SCAN gives rock-salt ScN (space group Fm3̄m) (+0.8% isotropic strain within the (001) plane) an energy difference ΔE with respect to the unstrained lattice of 0.935 meV/atom and an average in-plane stress (tensile positive) of 3.130 GPa. non-SCC DFTB (tight binding) predicts that beta-tridymite SiO₂ (space group P6₃/mmc) (+1.6% isotropic strain within the (101̄0) plane) has an energy difference ΔE with respect to the unstrained lattice of 6.249 meV/atom and an average in-plane stress (tensile positive) of 3.855 GPa. PET-OMat-S (machine-learned potential) predicts that Mn₃Ni₉Ga₄ (space group P4/mmm) (-0.8% isotropic strain within the (001) plane) has an energy difference ΔE with respect to the unstrained lattice of 0.607 meV/atom and an average in-plane stress (tensile positive) of -1.035 GPa. PBEsol gives a 2D sheet of GaTe (uniaxial strain of +1.5% parallel to the shortest primitive vector) an energy difference ΔE with respect to the unstrained lattice of 1.267 meV/atom and a σ2D (uniaxial, tensile positive) of 0.838 N/m. PET-OMat-S (machine-learned potential) predicts that Fe₂CoNi (space group P4/mmm) (under biaxial strain of +2% in the (001) plane, other dimensions fixed) has an energy difference ΔE with respect to the unstrained lattice of 10.52 meV/atom and an average in-plane stress (tensile positive) of 7.122 GPa. PET-OMat-S (machine-learned potential) predicts that cubic InN (under biaxial strain of -3% in the (001) plane, other dimensions fixed) has an energy difference ΔE with respect to the unstrained lattice of 25.36 meV/atom and an average in-plane stress (tensile positive) of -8.957 GPa. GFN1-xTB (tight binding) gives Ag₅FCl₄ (space group I4/mmm) (under biaxial strain of +3% in the (100) plane, other dimensions fixed) an energy difference ΔE with respect to the unstrained lattice of 13.82 meV/atom and an average in-plane stress (tensile positive) of 3.097 GPa. PBEsol predicts that In₅GaN₆ (space group P3m1) (under biaxial strain of +3% in the (0001) plane, other dimensions fixed) has an energy difference ΔE with respect to the unstrained lattice of 24.59 meV/atom and an average in-plane stress (tensile positive) of 8.513 GPa. PET-OMat-S+D3(BJ) (machine-learned potential) gives CdZnS₂ (space group P3m1) (+2.4% isotropic strain within the (0001) plane) an energy difference ΔE with respect to the unstrained lattice of 8.273 meV/atom and an average in-plane stress (tensile positive) of 2.432 GPa. PET-OMat-S (machine-learned potential) gives TaMo (space group Cmmm) (+1.5% isotropic strain within the (100) plane) an energy difference ΔE with respect to the unstrained lattice of 7.544 meV/atom and an average in-plane stress (tensile positive) of 4.732 GPa. GFN1-xTB (tight binding) predicts that 4H-Ge (space group P63/mmc) (+2.25% biaxial strain in the (10-10) plane, other dimensions held) has an energy difference ΔE with respect to the unstrained lattice of 11.55 meV/atom and an average in-plane stress (tensile positive) of 3.197 GPa. SevenNet-l3i5 (machine-learned potential) predicts that BiOF (space group R-3m) (-3.6% biaxial strain in the (0001) plane, other dimensions held) has an energy difference ΔE with respect to the unstrained lattice of 24.60 meV/atom and an average in-plane stress (tensile positive) of -7.435 GPa. PBEsol gives Ge3SiC (space group R3m) (-3% uniaxial strain along [0001]) an energy difference ΔE with respect to the unstrained lattice of 11.06 meV/atom and an axial stress under uniaxial loading (tensile positive) of -6.595 GPa. PBE predicts that Ge₇Si₃ (space group R3m) (-0.5% isotropic strain within the (112̄0) plane) has an energy difference ΔE with respect to the unstrained lattice of 0.666 meV/atom and an average in-plane stress (tensile positive) of -0.820 GPa. GFN1-xTB (tight binding) gives Ga₅AlP₄As₂ (space group P3m1) (uniaxial strain ∥ [112̄0]: -1.6%) an energy difference ΔE with respect to the unstrained lattice of 1.284 meV/atom and an axial stress under uniaxial loading (tensile positive) of -1.146 GPa. PET-OMat-S (machine-learned potential) gives Zn₅S₄Se (space group R3m) (+1% strain along [11̄00], no Poisson relaxation) an energy difference ΔE with respect to the unstrained lattice of 0.747 meV/atom and an axial stress under uniaxial loading (tensile positive) of 1.121 GPa. PET-OMat-S+D3(BJ) (machine-learned potential) predicts that Sc₂O₃ (space group R3m) (uniaxial strain ∥ [11̄00]: -1%) has an energy difference ΔE with respect to the unstrained lattice of 0.540 meV/atom and an axial stress under uniaxial loading (tensile positive) of -1.413 GPa. PET-OMAD-S (machine-learned potential) predicts that Re3N (space group P-6m2) (+3% biaxial strain in the (11-20) plane, other dimensions held) has an energy difference ΔE with respect to the unstrained lattice of 58.10 meV/atom and an average in-plane stress (tensile positive) of 23.86 GPa. r2SCAN predicts that Ba₃Si₆N₂O₁₂ (space group P3̄) (uniaxial strain ∥ [11̄00]: +2%) has an energy difference ΔE with respect to the unstrained lattice of 2.187 meV/atom and an axial stress under uniaxial loading (tensile positive) of 2.725 GPa. LAK predicts that RuNiAl2 (space group P4/mmm) (+3.6% uniaxial strain along [001]) (remark: doubtful: it includes the strain energy of another functional's geometry) has an energy difference ΔE with respect to the unstrained lattice of 2.636 meV/atom. r2SCAN gives CaMgCo₂Al₈ (space group Cmmm) (under biaxial strain of +2% in the (001) plane, other dimensions fixed) (remark: doubtful: it includes the strain energy of another functional's geometry) an energy difference ΔE with respect to the unstrained lattice of 15.53 meV/atom. PET-OMAD-S (machine-learned potential) predicts that Ga₂Al₂N₃As (space group Cm) (uniaxial strain ∥ [001]: -1.5%) has an energy difference ΔE with respect to the unstrained lattice of 1.875 meV/atom and an axial stress under uniaxial loading (tensile positive) of -2.864 GPa. PBE predicts that SrI₂ (space group Pnma) (uniaxial strain ∥ [100]: +1.5%) has an energy difference ΔE with respect to the unstrained lattice of 0.455 meV/atom and an axial stress under uniaxial loading (tensile positive) of 0.229 GPa. PET-OMAD-S (machine-learned potential) predicts that Cd₄Te₃Se (space group P4̄3m) (+5.4% [001]/[110] shear strain) has an energy difference ΔE with respect to the unstrained lattice of 5.730 meV/atom and a shear stress σs of 1.048 GPa.